DFT results

dimerized Ge(100) slab (2×1 reconstruction, one terminal H per dimer atom), loss peak (mostly the Ge-H stretch of GeH bonded to three Ge) in the infrared difference spectrum (after less before, reacting groups only, field normal to the surface, 20 cm-1 line width) of the step Ge-H* + HfCl4 → Ge-HfCl3* + HCl, 1.3 nm² cell by r²SCAN+rVV10 (remark: not checked against measurements; this method's intensities are noisy on Si and Ge, and weak ones by twofold or more; the product may have lower forms) => per-cell reduction in infrared intensity IIR, from peak height as a single-line equivalent 56 km/mol
Si(110) surface with all other sites capped by H, loss peak (mostly the symmetric Si-H stretch of SiH3 bonded to Si) in the infrared difference spectrum (after less before, reacting groups only, field normal to the surface, 20 cm-1 line width) of the step SiH3* → SiH* + H2(g) (at two bonded surface atoms (Si-SiH3 and Si-H)), 1.3 nm² cell by r²SCAN+rVV10 (remark: not checked against measurements; this method's intensities are noisy on Si and Ge, and weak ones by twofold or more; the product may have lower forms) => per-cell reduction in infrared intensity IIR, from peak height as a single-line equivalent 25 km/mol
alpha-cristobalite SiO2 (101) surface carrying 4.9 × 10¹⁴ single silanols/cm², loss peak (mostly the bend of OH bonded to Hf and Si) in the infrared difference spectrum (after less before, reacting groups only, field normal to the surface, 20 cm-1 line width) of the step O-HfCl3* + NH3 → O-HfCl2(NH2)* + HCl (earlier: HfCl4 binds at O-H and loses Cl as HCl), 1.6 nm² cell by r²SCAN+rVV10 (remark: not checked against measurements; the product may have lower forms) => per-cell reduction in infrared intensity IIR, from peak height as a single-line equivalent 110 km/mol
hydroxylated monoclinic HfO2(-111) slab carrying 2.3 bridging and 2.3 terminal OH groups per square nanometer, loss peak (mostly the O-H stretch of hydrogen-bonded OH bonded to two Hf) in the infrared difference spectrum (after less before, reacting groups only, field normal to the surface, 20 cm-1 line width) of the step O-H* + SiMe2(NMe2)2 → O-SiMe2(NMe2)* + HNMe2, 1.3 nm² cell by r²SCAN+rVV10 (remark: not checked against measurements; the product may have lower forms) => per-cell reduction in infrared intensity IIR, from peak height as a single-line equivalent 38 km/mol
β-Si3N4(0001) with surface densities of 6.0 nm⁻² for NH2 and 6.0 nm⁻² for NH, loss peak (mostly the bend of NH bonded to two Si) in the infrared difference spectrum (after less before, reacting groups only, field normal to the surface, 20 cm-1 line width) of the step N-H* + SiH2I2 → N-SiH2I* + HI, 1.5 nm² cell by r²SCAN+rVV10 (remark: not checked against measurements; the product may have lower forms) => per-cell reduction in infrared intensity IIR, from peak height as a single-line equivalent 10 km/mol
H-covered 3C-SiC(001)-2×1, loss peak (mostly the Si-H stretch of SiH bonded to two C and Si) in the infrared difference spectrum (after less before, reacting groups only, field normal to the surface, 20 cm-1 line width) of the step CH3(g) + H* → CH4(g) (at a surface Si atom), 1.5 nm² cell by r²SCAN+rVV10 (remark: not checked against measurements; the product may have lower forms) => per-cell reduction in infrared intensity IIR, from peak height as a single-line equivalent 25 km/mol
(111)-oriented bixbyite In2O3 with a hydroxylated surface (bridging OH: 3.4 nm⁻²), loss peak (mostly the O-H stretch of OH bonded to three In) in the infrared difference spectrum (after less before, reacting groups only, field normal to the surface, 20 cm-1 line width) of the step O-H* + MoO2Cl2 → O-MoO2Cl* + HCl, 1.8 nm² cell by r²SCAN+rVV10 (remark: not checked against measurements; the product may have lower forms) => per-cell reduction in infrared intensity IIR, from peak height as a single-line equivalent 4.2 km/mol
Si0.5Ge0.5(100)-(2×1), with one H on each dimer atom, loss peak (mostly the Si-H stretch of SiH bonded to two Ge and Si) in the infrared difference spectrum (after less before, reacting groups only, field normal to the surface, 20 cm-1 line width) of the step Si-H* + Hf(NMe2)4 → Si-Hf(NMe2)3* + HNMe2, 1.2 nm² cell by r²SCAN+rVV10 (remark: not checked against measurements; this method's intensities are noisy on Si and Ge, and weak ones by twofold or more; one random arrangement of the alloy; the product may have lower forms) => per-cell reduction in infrared intensity IIR, from peak height as a single-line equivalent 57 km/mol